Simulation summary

Q: What does r²SCAN give for La8PdGe2 (space group No. 12)?
A: The field gradient Vzz (Pd) is -7.28 ×10²¹ V/m², the field gradient's asymmetry (Pd) is 0.55, the quadrupole coupling size (Pd) is 116 MHz, the highest NQR line (Pd) is 33.1 MHz, the field gradient Vzz (Ge) is 2.50 ×10²¹ V/m² and the field gradient's asymmetry (Ge) is 0.21.

Q: What does r²SCAN give for Ti3VMn2 (space group No. 123)?
A: The calculated band gap is 0.00 eV.

Task: estimate the r2SCAN with spin–orbit coupling result for Y3Co2 (space group Cmmm).
Answer: magnetic anisotropy constant 0.021 MJ/m³ and magnetic anisotropy energy 0.0076 meV per magnetic atom

Q: What does r2SCAN with spin–orbit coupling give for Zr2Fe3Co (space group R-3m)?
A: The orbital moments (spins along c, Zr) is -0.021 μB, the orbital moments (spins along c, Fe) is 0.050 μB, the orbital moments (spins along a, Zr) is -0.021 μB and the orbital moments (spins along a, Fe) is 0.052 μB.